[r2SCAN+rVV10] TaAu₂ (P6/mmm), (0001) surface plane: electron work function = 4.50 eV
[r²SCAN] Sc₃S₄ (I4/mmm): smallest eigenvalue of the plasma frequency tensor = 3.15 eV, second-largest principal plasma energy ħω_p as a fraction of the largest = 1, total solar absorptance of a smooth, flat surface = 66 %, −Re(ε)/Im(ε) at a wavelength of 1064 nm = 1.58, 1064 nm reflectivity = 51 %, polarization-dependent reflectance difference (1064 nm) = 71 points
[Boltzmann equation in r2SCAN, with Be's mass set to 65.4] Zn₃BeS₄ (P4̄3m), temperature: 300, mass of: Be, mass: 65.4: off-diagonal share of the phonon thermal conductivity at 300 K from r2SCAN Boltzmann transport with one atomic species assigned a different mass = 0.98 %, r2SCAN BTE 4ph share of heat-carrying phonon scattering at T = 300 K with mass substitution on one element = 11.1 %, phonon mean free path at 50% cumulative lattice thermal conductivity at 300 K (BTE, r2SCAN, one element's mass changed) = 238.0 nm, κ_ph,a (300 K, r2SCAN BTE, modified mass for one atomic species) = 25.09 W/(m·K), b-direction κ_ph at 300 K from the Peierls–Boltzmann equation at the r²SCAN level, with one element assigned a different atomic mass = 25.09 W/(m·K), c-axis lattice thermal conductivity at 300 K from the Boltzmann transport equation in r2SCAN with the atomic mass of one element altered = 25.09 W/(m·K)
[GGA-PBEsol] Cu₇Ge₂ (P6̄2m): formation enthalpy = 0.04 eV/atom
[r2SCAN+rVV10] Li3Ti5Co3Ni2Ge5 (C2): mass density = 6.55 g/cm3, ΔE vs. competing phases = -1 meV/atom, cohesive energy = 4.74 eV/atom
[r2SCAN+rVV10] MgIn₂N₂ (R3̄m), temperature: 300, grain: 20: lattice thermal conductivity along the c axis at 300 K (BTE, r2SCAN) = 10.54 W/(m·K)
[r²SCAN] Ba3Mg2As2F4 (I4/mmm): formation enthalpy = -2.83 eV/atom
[r²SCAN] HfTe (P6̄m2): mass density = 10.84 g/cm3, ΔE vs. competing phases = 42 meV/atom, cohesive energy = 5.08 eV/atom, DOS at E_F = 0.09 per eV per atom
[r²SCAN] CuSi₂BAs₄ (I4̄2m): mass density = 4.81 g/cm3, ΔE vs. competing phases = 47 meV/atom, cohesive energy = 3.93 eV/atom
[r²SCAN] Na₂ZnPbSn₄ (P1), temperature: 600, carriers: holes, doping: 19: longitudinal modulus M passed to AMSET = 62 GPa
[r²SCAN] Zr₄S₅ (C2/m): spectral width of the transparent region above the lowest plasmon frequency = 0.00 eV, width of the photon-energy interval showing hyperbolic behaviour = 0.39 eV, chroma in the L*a*b* color space = 17, lightness in CIE L*a*b* colour space = 85, a* = -4, CIELAB b* = 17
[HSE06] Sn₂OF₂ (C2/m): calculated bandgap = 3.53 eV